{"compound": "ordered Cd0.5Hg0.5Se", "space_group": "R3m, #160", "method": "r2SCAN+rVV10", "density of states within about 0.2 eV of the Fermi energy [states/eV per atom]": 0.151, "⟨v_F⟩ [10⁵ m/s]": 1.769}
{"compound": "AgCuSnZr", "space_group": "F-43m, #216", "method": "DFT-r2SCAN", "formation energy from the elements [eV atom⁻¹]": -0.04}